Simulation summary

With PBEsol, we obtain for LiFeHf2O6 in Pmm2 (pressurized to 8 GPa) a density of states within about 0.2 eV of the Fermi energy of 0.390 states/eV per atom, a spin polarisation of the electronic states near the Fermi level of -82.05 % and a largest atomic spin magnetic moment of 3.857 μ_B. With SevenNet-l3i5 (machine-learned potential), we obtain for LiAg2Tl in I4/mmm (remark: without LO-TO splitting) a top zone-centre optical mode of 257 cm-1. Calculations on Zr2PtNi in Amm2 (ε_biax = +1.5% in the (001) plane) with PET-OMAD-S (machine-learned potential) yield a cell volume per atom of 17.8 Å3/atom. Calculations on SnGe3Si2N8 in Pm with TPSS (remark: doubtful: it includes the strain energy of another functional's geometry) yield a ΔE_f of -0.27 eV atom⁻¹.